Calculated properties

crystal; symmetry; system; method; remark; result; lab value
Sc2Cr4Al3C3; C2/c; (20-1) surface, ending in C over Cr, Cr, C and Sc; DFT-r2SCAN; -; work function Φ 4.0 eV; -
La2 Rh3 Ru1 Si4; P4̄m2; point defect V_Rh×, Rh-rich growth conditions, 1c site at fractional coordinates (0.5, 0.5, 0.5); DFT-r2SCAN; -; formation energy E_f 2.6 eV; -
I1 Mo1 O6 Rb1; Pna2₁; point defect Ba_Rb, host decomposition products as atomic reservoirs; r²SCAN with HSE06 band edges; further charges may be stable; defect formation energy at mid-gap 0.66 eV; -
θ-Al₂O₃; -; O-vacancy-assisted migration of O-site N, charge state -1; RPA+ on r²SCAN's orbitals; "At the highest saddle the closed shell isn't the lowest electronic state; this method missed its lab check"; activation energy for migration along [0 1 0] 4.82 eV; -
zinc-blende AlAs; F-43m; As vacancy; DFT-r2SCAN; -; "metastable ε(3+/2+) − Ev 0.13 eV; metastable ε(2+/+) − Ev 0.01 eV; metastable ε(+/0) − Ev 1.14 eV; metastable ε(0/-) − Ev 1.11 eV"; -
Ca1 In2 O4; Fd3̄m; point defect Sn_In, optimal growth conditions for forming the defect; r²SCAN with HSE06 band edges; -; "formation energy E_f of the defect with charge +1 for a Fermi level at the top of the valence band -2.80 eV; formation energy E_f of the defect with charge 0 for a Fermi level at the top of the valence band 0.71 eV"; -
β-Zr; Im-3m; (310) surface, ending in half a plane of Zr over Zr; DFT-r2SCAN; -; surface energy γ 1.6 J/m^2; Zr (α (hcp), P63/mmc): mean surface energy = 1.9 J/m²
Cu1 Ga1 Se3 Zn1; Cm; point defect V_Ga; r²SCAN with HSE06 band edges; further charges may be stable; "number of unpaired spins in charge state -2 1; number of unpaired spins in charge state -3 0.00"; -